With r2SCAN+rVV10, we obtain for Pb5SnS4Se2 in P-3m1 (+1.2% isotropic strain within the (11-20) plane) a volume of 27.2 Å³ per atom. Calculations on chalcopyrite AgGaSe2 ([110] axis strained uniaxially by +2.4%) with r2SCAN yield a calculated smallest direct gap of 0.847 eV. When unstrained AgGaSe2 (I-42d) is measured, the band gap is 1.83 eV (direct). Calculations on monoclinic Cu2SiS3 in Cc ([001] axis strained uniaxially by +1.2%) with r2SCAN yield an energy relative to the unstrained cell of 0.841 meV/atom and a uniaxial stress, positive in tension of 1.293 GPa. Calculations on Ir4Ga3Ge in P4/mmm with PET-OMat-S (machine-learned potential) yield a lowest optical phonon at the zone centre (negative if imaginary) of 30.61 cm⁻¹. Calculations on TaPd3 in P63/mmc with vdW-DF3-opt2 yield a calculated band gap of 0.00 eV. With SevenNet-0 (machine-learned potential), we obtain for Ti4AuInC2 in P-6m2 a volume of 14.8 Å³ per atom. With CAM-B3LYP, we obtain for Mg2TiO4 in P-3m1 a volume of 11.3 Å³ per atom. Calculations on CaSiF6 in R-3 with PBEsol yield a calculated smallest direct gap of 7.654 eV. Calculations on InAl5N4P2 in R3 with HSE06 yield a calculated smallest direct gap of 2.808 eV and a hole mass (harmonic mean over directions) of 0.726 m_e. With r2SCAN+rVV10, we obtain for LaNiPtGa in R3m a density of states within about 0.2 eV of the Fermi level of 0.596 states/eV per atom. Calculations on HfRePtSe6 in P3m1 with r2SCAN+rVV10 yield a net moment of 0.29 μB per atom. Calculations on Ge3As4 in Fd-3m with LAK yield a density of states within about 0.4 eV of the Fermi level of 0.525 states/eV per atom. With PET-OMat-S (machine-learned potential), we obtain for Zr3TiFe2Al6 in R3m a transverse speed of sound in a polycrystal of 3.714 km/s and an elastic Debye temperature of 482.8 K. Calculations on Pd2AuCu3 in P4/mmm with EAM (force field) yield a volume of 13.9 Å³ per atom. With PBEsol, we obtain for NiCuAl2 in I-4m2 (remark: without LO-TO splitting) a top optical phonon of 404 cm⁻¹. Calculations on Nb3WSn2 in Amm2 with PET-OMat-S (machine-learned potential) yield a volume of 18.9 Å³ per atom.